Simulation summary

Al$_{3}$Ru$_{2}$ (space group I4/mmm, no. 139), Zn impurity, chemical-potential range limited by precipitation of the pure elements or by vacancies forming spontaneously, without other compounds as competing phases by r2SCAN (remark: this method missed its lab check; this route is in doubt) => equilibrium activation energy of diffusion by Ru vacancies, from its most stable site (Ru-rich) 7.21 eV, equilibrium activation energy of diffusion by Al vacancies, from its most stable site (Ru-rich) 2.92 eV, equilibrium activation energy of diffusion by Ru vacancies, from its most stable site (Al-rich) 3.69 eV, equilibrium activation energy of diffusion by Al vacancies, from its most stable site (Al-rich) 5.77 eV